Computed values

Q: What does r²SCAN+D3(BJ) give for V2MoCu (P4/nmm)?
A: The volume is 13 Å³/atom.